* CsCuMg2Se3 (P42/mmc): r2SCAN+rVV10 E_f -1.1 eV per atom
* Be4BN (P4/mmm): r2SCAN meta-GGA E_f -0.3 eV per atom